Calculated properties

When sphalerite-structure ZnO:Be (50 at.% of cations) (fully relaxed, single Zn$_{24}$Be$_{24}$O$_{48}$ SQS) is calculated with r2SCAN+rVV10 (remark: not checked against measurements), the lattice parameter a is 4.160 Å.

We ran LDA on polar orthorhombic (Pca21) HfO$_{2}$ with La on 6.25% of the cation sites and compensating vacancies on 1.56% of the O sites ((111) thin film under 0% biaxial strain, one quasirandom Hf$_{30}$La$_{2}$O$_{63}$ supercell) (remark: not checked against measurements) and found that its lattice parameter a is 5.207 Å, its b is 5.004 Å and its lattice parameter c is 5.048 Å.

We ran r2SCAN on AgMo$_{6}$Se$_{8}$ Chevrel phase and found that its a (hexagonal axes) is 9.812 Å and its c-axis length of the hexagonal unit cell is 11.340 Å.

We ran r2SCAN on Zr2PdSb3 [P-4m2] and found that its lattice parameter a is 3.953 Å and its c is 8.656 Å.

When polar orthorhombic (Pca21) ZrO2 with Zn on 3.12% of the cation sites and compensating vacancies on 1.56% of the O sites ((111) film at -2% biaxial strain, one quasi-random Zr31ZnO63 cell) is calculated with r2SCAN (remark: not checked against measurements), the lattice parameter a is 5.238 Å, the b is 5.039 Å and the lattice parameter c is 5.077 Å.

We ran HSE06 on wurtzite AlN co-doped with Zn (12.5% of cation sites) and Si (12.5% of cation sites) (fully relaxed, single Al$_{36}$Zn$_{6}$Si$_{6}$N$_{48}$ SQS) (remark: not checked against measurements) and found that its lattice parameter a is 3.103 Å and its lattice parameter c is 4.991 Å.

When wurtzite GaN co-doped with Zn (8.33% of cation sites) and Si (8.33% of cation sites) ((0001) thin film under +2% biaxial strain, one quasirandom Ga$_{40}$Zn$_{4}$Si$_{4}$N$_{48}$ supercell) is calculated with r2SCAN+rVV10 (remark: not checked against measurements), the lattice parameter a is 3.225 Å and the lattice parameter c is 5.106 Å.

When polar o-ZrO$_{2}$ with 6.25% of the cations replaced by Ge ((111) thin film under -2% biaxial strain, one quasirandom Zr$_{30}$Ge$_{2}$O$_{64}$ supercell) is calculated with PBEsol (remark: not checked against measurements), the lattice parameter a is 5.246 Å, the b is 4.994 Å and the lattice parameter c is 5.026 Å.

We ran PBEsol on layered h-GaN (constrained flat) with 16.7% Sc on the cation sublattice and the dopants restricted to every other c-plane (variable-cell relaxation to zero stress, Ga$_{40}$Sc$_{8}$N$_{48}$ supercell) and found that its lattice parameter a is 3.387 Å and its lattice parameter c is 4.590 Å.

We ran r2SCAN on h-BN-like Al$_{0.67}$Sc$_{0.33}$N with 12.5% Ti and 4.17% compensating vacancies on the cation sublattice, constrained to be planar (fully relaxed, single Al$_{24}$Sc$_{16}$Ti$_{6}$N$_{48}$ SQS) (remark: not checked against measurements) and found that its lattice parameter a is 3.472 Å and its lattice parameter c is 4.293 Å.

We ran PBEsol on anatase TiO$_{2}$ co-doped with 1 Be and 2 Sb on Ti sites per 8 formula units (lowest in energy of the arrangements tried, cell shape and volume relaxed, space group P1, parent anatase cell axes with a ≤ b) (remark: not checked against measurements) and found that its lattice parameter a is 3.818 Å, its lattice constant b is 3.818 Å, its c is 9.714 Å, its volume per formula unit is 35.40 Å3 and its maximum deviation from 90° of the angles between lattice vectors is 1.0 °.

When layered hexagonal (held flat) GaN with Lu on 16.7% of the cation sites (stress-free, one quasi-random Ga40Lu8N48 cell) is calculated with r2SCAN (remark: not checked against measurements), the lattice parameter a is 3.407 Å and the lattice parameter c is 4.720 Å.

We ran PBEsol on rutile TiO2 with 1 Mg for Ti and 1 O vacancy in 8 formula units (lowest arrangement found, (101) film clamped to the lattice of SnO2, space group P1, the ideal rutile cell's axes) (remark: not checked against measurements; for one orientation of the dopants) and found that its lattice parameter a is 4.747 Å, its lattice constant b is 4.770 Å, its c is 2.954 Å, its volume per formula unit is 33.35 Å3 and its maximum deviation from 90° of the angles between lattice vectors is 3.6 °.

When In-doped layered hexagonal AlN (8.33% of cation sites, layers held flat) (epitaxially strained to the (0001) plane of the wurtzite phase at +2% biaxial strain, single Al$_{44}$In$_{4}$N$_{48}$ SQS) is calculated with PBEsol (remark: not checked against measurements), the lattice parameter a is 3.209 Å and the lattice parameter c is 4.416 Å.

We ran r2SCAN+rVV10 on TiO$_{2}$ in the anatase structure ((112) film coherently strained by -2% in plane, C2/c, crystal frame of undistorted anatase with a ≤ b) (remark: not checked against measurements) and found that its lattice parameter a is 3.764 Å, its lattice constant b is 3.764 Å, its c is 9.431 Å, its volume per formula unit is 33.36 Å3 and its maximum deviation from 90° of the angles between lattice vectors is 1.9 °.

Measurements on PbPt (P63/mmc) find a = 4.258, c = 5.467 Å (anti-NiAs type, 298 K). When hexagonal PbPt [P6$_{3}$/mmc] is calculated with PBEsol, the lattice parameter a is 4.2976 Å and the c is 5.4781 Å.